Formula & Space group & System & Functional & Remark & Result \\
\hline
HfZrO4 & No. 7 & C(O) center, polar orthorhombic phase, Hf and Zr in alternate (001) planes, charge -1, spin 1/2, on the O site with 2 Hf and 2 Zr at a mean 2.19 Å, about C1 symmetry, nucleus: O with 2 Hf at 2.08 to 2.11 Å and 1 Zr at 2.14 Å, 4.27 Å from the atom with the most spin & r2SCAN on HSE06 geometries & this charge is never the stable one & ¹⁷O quadrupole coupling constant 1.67 MHz; Voronoi spin population of the atom 0.018 electrons \\
α-quartz SiO2 & No. 154 & Au(Si) center, charge +1, spin 1, about C1 symmetry, nucleus: O with 1 Si at 1.65 Å and 1 Au at 1.87 Å, 1.87 Å from the atom with the most spin, the higher in isotropic coupling's size of 2 such & r2SCAN on HSE06 geometries & - & ¹⁷O quadrupole coupling constant 7.59 MHz; Voronoi spin population of the atom 0.320 electrons \\
monoclinic HfO2 & No. 14 & Mg(Hf)-Vac(O) pair, charge -1, spin 1/2, on the O site with 3 Hf at a mean 2.08 Å, about C1 symmetry, nucleus: O with 3 Hf at 2.05 to 2.11 Å, 2.11 Å from the atom with the most spin & r2SCAN on HSE06 geometries & - & ¹⁷O quadrupole coupling constant -1.14 MHz; Voronoi spin population of the atom 0.056 electrons \\
baddeleyite (ZrO2) & - & Al(Zr) center, charge +1, spin 1, about C1 symmetry, nucleus: O with 3 Zr at 2.05 to 2.17 Å, 4.71 Å from the atom with the most spin & r2SCAN on HSE06 geometries & a lower, rearranged state exists & ¹⁷O quadrupole coupling constant -0.88 MHz; Voronoi spin population of the atom 0.081 electrons \\
alpha-Al2O3 & - & C(O) center, charge +3, spin 1/2, about C1 symmetry, nucleus: O with 4 Al at 1.85 to 2.00 Å, 2.51 Å from the atom with the most spin & r2SCAN on HSE06 geometries & - & ¹⁷O quadrupole coupling constant 2.71 MHz; Voronoi spin population of the atom 0.042 electrons \\
InGaZnO4 & No. 10 & Vac(Ga) center, Ga and Zn ordered in rows, charge -2, spin 1/2, about Cs symmetry, nucleus: O with 2 Zn at 1.97 Å and 1 Ga at 2.15 Å, with the most spin & r2SCAN on HSE06 geometries & this charge is never the stable one; a lower, rearranged state exists; the state is in doubt & ¹⁷O quadrupole coupling constant -11.9 MHz; Voronoi spin population of the atom 0.761 electrons \\
HfSiO4 & No. 141 & F(O) center, charge 0, spin 1/2, about Cs symmetry, nucleus: O with 1 Si at 1.62 Å and 2 Hf at 2.10 to 2.30 Å, 1.62 Å from the atom with the most spin, mean of 2 alike & hybrid DFT (HSE06) & this charge is never the stable one; the sign means little, as η is near 1 & ¹⁷O quadrupole coupling constant 2.93 MHz; EFG asymmetry (Vxx − Vyy)/Vzz 0.91 \\